r2SCAN on HSE06 geometries predicts that Cl on the O site neighboring Si on the Zr site in monoclinic zirconia (charge 0, spin 1/2, on the O site with 3 Zr at a mean 2.09 Å, about C1 symmetry, nucleus: Zr with 7 O at 2.07 to 2.27 Å, 3.18 Å from the atom with the most spin) (remark: hardly checked against measurements for such a metal; this charge is never the stable one; much of the isotropic part may be the PAW potential's error; the isotropic part is numerically unsure by about 3 MHz; the orbital term is left out, and may be large; the isotropic part lacks core polarization; in a test radical the isotropic part was over 25% off the all-electron value) has a ⁹¹Zr isotropic hyperfine coupling constant of 29.0 MHz.